crystal	space group	case	method	remark	net magnetization [μ_B/atom]	observed
Ag₃Ti	I4/mmm, #139	-	WC	-	0.16	-
BCoFe	Ima2, #46	-	PBEsol+SOC	-	1.02	-
ordered Hf₀.₅Zr₀.₅Mn₂	F-43m, #216	uniaxial strain ε = +0.5% along [110]	PBEsol	-	0.45	-
B2 NiMn	Pm-3m	+3% uniaxial strain along [001]	r²SCAN+SOC	-	2.37	-
Cu2InMnSe4	I-42m	-	PBEsol	-	0.50	-
FeCo4	R-3m	-	r2SCAN	-	2.00	Fe0.2Co0.8 (alloy): saturation moment per atom = 1.95 μB
L21 Fe₂GaMn	-	-	PBEsol	not the ground state	0.51	-
ZrVN2	Pmma	on the lattice of ZrTiN2	HISS	-	0.29	-
NiPd3Co4	C222	-	PBEsol+SOC	-	1.12	-
AlCo₃Mn₂	Cmmm, #65	+1.5% (100) biaxial strain	r²SCAN+rVV10	-	1.35	-
Ba2Cu2CoO2Se2	I4/mmm	-	PBEsol+SOC	-	0.25	-
HfNiPdPt	Pmmm, #47	constrained to the HfRhPtPd lattice	LDA (VWN)	-	0.00	-
Ag₂CoSnTe₄	I-42m, #121	-	PBEsol	not the ground state	0.22	-
Ba₂Mn₂O₈Sr	R-3m, #166	-0.75% (0001) biaxial strain	HSE06	-	0.31	-
FeNbO4	Cmmm	-	HSE06	not the ground state	0.83	-
MnSnNi10	C2/m	-	HSE06	doubtful: the cell isn't fully relaxed	0.96	-
FeNi₁₀Pt	C2/m, #12	-	optB86b-vdW	-	0.77	-
C₂CdNiO₆	R-3, #148	+1% (0001) biaxial strain	r2SCAN	-	0.20	-
Co₂Ni₂Pd	C2/m, #12	-	optB86b-vdW	-	1.00	-
V2MnRu2Ir	I4/mmm	-	PBEsol	not the ground state	0.81	-
BCuHgO₄Zn	I-4, #82	-	PBEsol	-	0.02	-
MgCoO2	P4/mmm	-	SOGGA	not the ground state	0.56	-
CuAl2-type FeSn₂	-	-	PBEsol+SOC	not the ground state	0.54	-
LaNiO₄	P-1, #2	-	PBEsol+SOC	-	0.16	-